Task: estimate the r²SCAN with a full core hole result for an O atom (neighbours Ga at 1.91 Å (which has 4 O), Ga at 1.95 Å (4 O), Zn at 2.01 Å (4 O), In at 2.29 Å (5 O); 2.62 Å from the defect) at an O vacancy (charge 0; the missing O was bonded to 2 In, 1 Ga and 1 Zn; nearest metals In at 1.4 Å, Ga at 1.6 Å, In at 2.5 Å, Zn at 2.6 Å and Ga at 3.7 Å) in a-InGaZnO (In:Ga:Zn = 1:3:2) (broadening width 1 eV, energies corrected to reproduce the experimental peak in ZnO) (remark: not checked against measurements; a learned potential made the glass).
Answer: cross section at the 1st of 2 maxima in the O K-edge NEXAFS spectrum 1.05 Mb and oxygen K-edge photoabsorption cross section at peak 2 of 2 1.33 Mb

Task: estimate the r²SCAN with a full core hole result for an O atom (of a hydroxyl; neighbours Ga at 2.12 Å (which has 5 O), In at 2.23 Å (5 O), In at 2.25 Å (5 O); H at 0.989 Å; 0.99 Å from the defect) at interstitial H (charge +1; as a hydroxyl; nearest metals In at 2.4 Å, Ga at 2.6 Å, In at 2.7 Å, In at 2.9 Å and Ga at 3.2 Å) in a-In-Ga-O (cation ratio In:Ga = 3:1) (broadening width 1 eV, energies corrected to reproduce the experimental peak in ZnO) (remark: not checked against measurements; a learned potential made the glass).
Answer: cross section at the 1st of 3 maxima in the O K-edge NEXAFS spectrum 0.91 Mb, oxygen K-edge photoabsorption cross section at peak 2 of 3 1.47 Mb and O K-edge XANES peak cross-section (peak 3 of 3) 0.98 Mb